DFT results

Formula; Space group; Theory; Result
CsCl-type LaCd; -; r²SCAN; "width of the hyperbolic range of photon energy 0.00 eV; chroma C* 9; lightness L* 81.9; redness a* -7; yellowness b* 6; least plasma energy over polarisations 4.22 eV"
hexagonal WC; -; r²SCAN; "width of the hyperbolic range of photon energy 0.00 eV; chroma C* 4; lightness L* 72.5; redness a* 0.00; yellowness b* -4; least plasma energy over polarisations 3.09 eV"
Fe₅Sn₂B; I4/mcm; r²SCAN; "width of the hyperbolic range of photon energy 0.00 eV; chroma C* 7; lightness L* 81; redness a* 1; yellowness b* 6; least plasma energy over polarisations 3.52 eV"
Sr2Nb5O9; P4/mmm; r²SCAN; "width of the hyperbolic range of photon energy 0.48 eV; chroma C* 15; lightness L* 65; redness a* -7; yellowness b* 13; least plasma energy over polarisations 1.33 eV"
Pd₃Se₂; R32; r2SCAN+rVV10; "width of the hyperbolic range of photon energy 0.00 eV; chroma C* 8; lightness L* 82; redness a* -3; yellowness b* 7; least plasma energy over polarisations 3.46 eV"
Ho₄GeSi₃; Pmm2; r²SCAN; "width of the hyperbolic range of photon energy 0.45 eV; chroma C* 4; lightness L* 71; redness a* 2; yellowness b* -3; least plasma energy over polarisations 2.05 eV"
BaAu₂Sn₂; P4/nmm; r²SCAN; "width of the hyperbolic range of photon energy 0.00 eV; chroma C* 3; lightness L* 77; redness a* 3; yellowness b* 2; least plasma energy over polarisations 3.62 eV"
Pd₃Zn₄; Immm; r²SCAN; "width of the hyperbolic range of photon energy 0.00 eV; chroma C* 6; lightness L* 82; redness a* 0.00; yellowness b* 6; least plasma energy over polarisations 5.75 eV"
Hf₃AlC₂ MAX phase; -; r2SCAN+rVV10; "width of the hyperbolic range of photon energy 0.00 eV; chroma C* 1; lightness L* 73; redness a* 0.00; yellowness b* 1; least plasma energy over polarisations 1.89 eV"
Nb₂W₃; I4/mmm; r2SCAN+rVV10; "width of the hyperbolic range of photon energy 0.00 eV; chroma C* 3; lightness L* 80; redness a* 2; yellowness b* 2; least plasma energy over polarisations 6.48 eV"
In₃Se; R3̄m; r2SCAN+rVV10; "width of the hyperbolic range of photon energy 0.00 eV; chroma C* 2; lightness L* 85; redness a* -1; yellowness b* -1; least plasma energy over polarisations 5.77 eV"
Ti₆MoCo₅; Immm; r²SCAN; "width of the hyperbolic range of photon energy 0.00 eV; chroma C* 2; lightness L* 79; redness a* 1; yellowness b* -2; least plasma energy over polarisations 3.27 eV"
SbTe₂Se₆; P3̄1m; r2SCAN+rVV10; "width of the hyperbolic range of photon energy 0.01 eV; chroma C* 4; lightness L* 78; redness a* -1; yellowness b* -4; least plasma energy over polarisations 1.73 eV"
La₃Ag₁₁; Immm; r2SCAN+rVV10; "width of the hyperbolic range of photon energy 0.00 eV; chroma C* 9; lightness L* 83; redness a* -1; yellowness b* 9; least plasma energy over polarisations 3.01 eV"
Fe4Co5; I4/mmm; r²SCAN; "width of the hyperbolic range of photon energy 0.00 eV; chroma C* 3; lightness L* 76; redness a* 2; yellowness b* 1; least plasma energy over polarisations 6.85 eV"
Y2AuSi3; Fddd; r²SCAN; "width of the hyperbolic range of photon energy 0.00 eV; chroma C* 5; lightness L* 77; redness a* 0.00; yellowness b* 5; least plasma energy over polarisations 2.88 eV"
Heusler Pd2MnSb; Fm-3m; r²SCAN; "width of the hyperbolic range of photon energy 0.00 eV; chroma C* 5.4; lightness L* 74; redness a* -5; yellowness b* 1; least plasma energy over polarisations 5.24 eV"
lautite (CuAsS); Pnma; r2SCAN+rVV10; "width of the hyperbolic range of photon energy 0.00 eV; chroma C* 3; lightness L* 68; redness a* -3; yellowness b* -1; share of sunlight that a flat surface absorbs 63 %"
YScZn; P4/nmm; r2SCAN+rVV10; "width of the hyperbolic range of photon energy 0.00 eV; chroma C* 8; lightness L* 77; redness a* 0.00; yellowness b* 8; least plasma energy over polarisations 1.55 eV"
Ti₂Ge; P6̄2m; r2SCAN+rVV10; "width of the hyperbolic range of photon energy 0.00 eV; chroma C* 10; lightness L* 73; redness a* 10; yellowness b* 2; least plasma energy over polarisations 1.66 eV"
V₅GaC₂; Immm; r²SCAN; "width of the hyperbolic range of photon energy 0.00 eV; chroma C* 2; lightness L* 78.1; redness a* 1; yellowness b* 1; least plasma energy over polarisations 2.49 eV"
Zr₃AlC; Cmcm; r²SCAN; "width of the hyperbolic range of photon energy 0.00 eV; chroma C* 4; lightness L* 72; redness a* 1; yellowness b* 4; least plasma energy over polarisations 2.26 eV"
TbSb; Fm3̄m; r²SCAN; "width of the hyperbolic range of photon energy 0.00 eV; chroma C* 1; lightness L* 68; redness a* 0.00; yellowness b* 0.0; least plasma energy over polarisations 2.32 eV"
tetradymite-type Hf₂PTe₂; -; r2SCAN+rVV10; "width of the hyperbolic range of photon energy 0.45 eV; chroma C* 6; lightness L* 66; redness a* -2; yellowness b* -6; least plasma energy over polarisations 1.76 eV"